{"formula": "SnGeHfO6", "sg": "P312", "xc": "r2SCAN", "remark": "without LO-TO splitting", "highest Γ-point phonon frequency [cm-1]": 727}
{"formula": "WTiZrSnS8", "sg": "P-1", "xc": "r2SCAN", "remark": "without LO-TO splitting", "highest Γ-point phonon frequency [cm-1]": 361}
{"formula": "Mg4SSe3", "sg": "Pmmm", "xc": "r2SCAN", "remark": "without LO-TO splitting", "highest Γ-point phonon frequency [cm-1]": 302}
{"formula": "CsPbTlCl6", "sg": "P312", "case": "biaxially strained by +1% in the (11-20) plane", "xc": "PBEsol", "remark": "without LO-TO splitting", "highest Γ-point phonon frequency [cm-1]": 235}